| Crystal | Symmetry | Theory | Remark | Relative total energy (P4/mmm phase taken as zero) [meV per atom] |
|---|---|---|---|---|
| CoNi | Pm-3m | LAK | doubtful: it includes the strain energy of another functional's geometry | 131.3 |